| Formula | Space group | Theory | Electron band mass [m0] |
|---|---|---|---|
| Pt2Ti2GeSi | Pm | DFT (r2SCAN) | 0.66 |
| KRbTeF6 | P3 | DFT (r2SCAN) | 3.10 |
| InTlNa2Se4 | I-4 | r2SCAN+rVV10 | 0.27 |
| CrInTeO6 | P-31c | r2SCAN+U | 0.37 |
| RhSrSbO6 | P312 | DFT (r2SCAN) | 32.00 |
| ZnNiFe4O8 | R3m | r2SCAN+U | 1.50 |
| NZP-type SrZr4P6O24 | - | DFT (r2SCAN) | 14.00 |
| V3Tl2Br8 | C2/m | r2SCAN+U+rVV10 | 3.00 |
| Ca3C3Se | P1 | DFT (r2SCAN) | 0.70 |
| Ni3PoO6 | R3 | r2SCAN+U | 0.40 |
| Np2CeK3S6 | C2/m | r2SCAN+rVV10 | 0.54 |
| C12H44Cl12In2N6O4 | P-1 | r2SCAN+rVV10 | 1.50 |
| LiMnVP2O8F2 | P1 | r2SCAN+U | 1.80 |
| KAsH | C2/m | DFT (r2SCAN) | 0.44 |
| K3In3RhO8 | R-3m | DFT (r2SCAN) | 2.60 |
| Ag3Sc3TiS8 | R-3m | DFT (r2SCAN) | 1.90 |
| SnCaCl4 | C2/m | r2SCAN+rVV10 | 0.96 |
| RbCaZnF6 | Imma | DFT (r2SCAN) | 8.90 |
| MgNiTe2O6 | C2/c | r2SCAN+U | 2.60 |
| C10H30N4NiO6 | P-1 | r2SCAN+rVV10 | 43.00 |
| Pb3BaK2O8 | R3m | DFT (r2SCAN) | 0.43 |
| RuBrCl3 | C2/m | r2SCAN+rVV10 | 3.20 |
| NaRbCs4Sb2 | P-6m2 | r2SCAN+rVV10 | 0.20 |
| V3Si2O5(OH)4 | P31m | r2SCAN+U+rVV10 | 0.55 |